Computed values

With SevenNet-0 (machine-learned potential), we obtain for COZr$_2$ [Pmma, orthorhombic] a volume of 12.8 Å³ per atom.